| compound | symmetry | system | method | remark | result |
|---|---|---|---|---|---|
| Ag₃Ir₂Sc₃ | P6̄2m, no. 189 | - | MACE-MPA-0 (machine-learned potential) | - | bulk modulus 91 GPa |
| AgGaSO | P1 | P1 order with 60% unlike pairs | r²SCAN | doubtful: a label or description may not fit the structure that was computed | atomic volume 17.1 Å³ per atom |
| BaCuTiH6 | F-43m | - | AM05 | doubtful: it includes the strain energy of another functional's geometry | ΔE_f 0.03 eV/atom |
| Cu₂Mg₂PAs | P6̄m2, no. 187 | - | LDA | - | average DOS within approximately ±0.2 eV of the Fermi level 0.116 states/eV per atom |
| C2H8N6NiS2 | P21/c | at 4 GPa | DD-r2SCANH | - | calculated minimum vertical band gap 4.500 eV |
| SnAg₂Ni₅ | I4/mmm, no. 139 | lattice fixed to that of Ni₅Cu₂Sn | r²SCAN | - | average DOS within approximately ±0.2 eV of the Fermi level 0.837 states/eV per atom |
| Y₄C₃ | I4̄3d, no. 220 | at a pressure of 4.5 GPa | PBE0 | - | calculated minimum vertical band gap 1.570 eV |
| GaIn₅N₅As | Cm, no. 8 | (001)-plane biaxial strain: -1% | GGA-PBEsol | - | average DOS within approximately ±0.4 eV of the Fermi level 0.078 states/eV per atom; ΔE vs. the undeformed cell 2.060 meV/atom; mean biaxial stress (tension positive) -1.929 GPa |
| AgSbH₆ | I4/mmm, no. 139 | - | PET-OMat-S (machine-learned potential) | - | atomic volume 13.1 Å³ per atom |
| Ru₆AgCo | P2/m, no. 10 | - | GGA-PBEsol | - | unit cell dimension a 4.626 angstrom; cell length b 2.665 angstrom; cell parameter along the c axis 8.864 angstrom; mass density 11.94 g/cm³; ⟨d_NN⟩ 2.617 angstrom; angle β between the conventional lattice vectors a and c 100.2 ° |
| PbGeSO6 | P312 | - | r²SCAN | - | ΔE_f -1.32 eV/atom |
| GaCoF6 | R-3 | - | LDA+U | doubtful: the run may have ended in a false, metastable or unconverged electronic or spin state | calculated bandgap 0.00 eV |
| Ru₂MgP | Cmcm, no. 63 | - | r²SCAN | - | unit cell dimension a 3.115 angstrom; cell length b 12.00 angstrom; cell parameter along the c axis 6.106 angstrom; mass density 7.488 g/cm³; ⟨d_NN⟩ 2.393 angstrom |
| In₂AsP | P4/mmm, no. 123 | +1.5% [001]/[110] shear strain | BEEF-vdW | doubtful: the k-mesh, or the interpolation on it, may be too coarse | ΔE vs. the undeformed cell 0.205 meV/atom; shearing stress (τ) 0.245 GPa |
| C₄H₅N₃O₅ | P1̄, no. 2 | at a pressure of 1 GPa | HSE06+D3(BJ) | doubtful | hole effective mass (harmonic mean over directions) 2.912 m_0 |
| Nb3SiC | Cmcm | - | MS1 | - | calculated bandgap 0.00 eV |